hexagonal In2La3Mg3Pd (10-10) surface (P-62m), 19.8 Å film / DFT-PBEsol / E_surf 1.06 J/m2
Cu3PS4 (Pmn21), Sb substituting for P, 1 in 8 / DFT-HSE06 / theoretical largest eigenvalue gap in the neighborhood of the Fermi level 1.982 eV / theoretical HOMO-LUMO gap 1.982 eV
cubic AlIrRhZn (F-43m) / DFT-r2SCAN / V/N 13.3 Å^3/atom
cubic barium selenide (BaSe) (Pm-3m) / PBEsol0 / theoretical E_g 2.67 eV [measured: BaSe (cubic): band gap = 3.6 eV (70 K, direct)]